First-principles data

| Formula | Space group | Case | Theory | Remark | Surface energy [J m⁻²] | observed |
|---|---|---|---|---|---|---|
| ordered Ta<sub>0.5</sub>Nb<sub>0.5</sub>Al<sub>3</sub> | C2/m | (010) surface plane, 3.9 Å film | PBE | - | 1.99 | - |
| B<sub>2</sub>Te<sub>5</sub> | I4/m | (100) surface plane, 16.0 Å film | PBE | - | 0.17 | - |
| rock-salt HfC | Fm-3m | (110) surface, 8.1 Å film | PBE | doubtful: it includes the strain energy of another functional's geometry | 3.63 | HfC (phase not stated): mean surface energy = 2.13 J/m² (1723 K, multiphase equilibrium) |
| CaGa | Cmcm | (100) surface plane, 7.9 Å film | PBEsol | - | 0.81 | - |
| lithium magnesium nitride (LiMgN) | P4<sub>2</sub>/mmc | (101) surface plane, 11.5 Å film | PBEsol | - | 0.78 | - |
| ordered MgS<sub>0.6</sub>Se<sub>0.4</sub> | Cm | (010) surface plane, 6.1 Å film | PBE | doubtful: it includes the strain energy of another functional's geometry | 0.54 | - |
| PtNi<sub>2</sub>Si<sub>6</sub> | P-3m1 | (11-20) surface plane, 5.9 Å film | r²SCAN | doubtful: it includes the strain energy of another functional's geometry | 1.30 | - |
| ordered NiGe<sub>0.5</sub>Si<sub>0.5</sub> | Pmm2 | (110) surface plane, 4.6 Å film | PBE | - | 0.82 | - |